Computed values

Task: estimate the r2SCAN+D3(BJ)-ATM result for Al substituting for Zn in Ti4ZnN3 (space group P63/mmc) (25% Al).
Answer: D(E) averaged from about 0.4 eV below to about 0.4 eV above EF 0.401 states/eV per atom

Task: estimate the v2-sregTM result for Ge incorporated on the In sublattice in In1 Pd1 Pt1 Sc1 (space group #216) (1/8 substitution).
Answer: D(E) averaged from about 0.4 eV below to about 0.4 eV above EF 0.484 states/eV per atom